Computed values

Ba2Pt2Cu (space group Cmce)
functional: DFT (r2SCAN)
net spin moment: 0.00 Bohr magnetons per atom

Ti3V2Sn3 (space group P63/mcm)
functional: DFT (r2SCAN)
maximum atomic magnetic moment μ_max: 1.74 Bohr magnetons
saturation magnetic polarisation Js: 0.00 T
abs(P(EF)): 0.0 %
energy gain of the FM state over the most stable alternative spin configuration: -187 meV per magnetic atom